Within r2SCAN+rVV10, a W(100) [Pm-3n]/TbTe(100) [Fm-3m] stack is found to have a work per unit area to separate the interface into two free surfaces of 2.15 J m⁻², a smallest cross-interface atomic separation of 2.81 angstrom and a ΔΦ (W relative to TbTe) of 1.96 eV.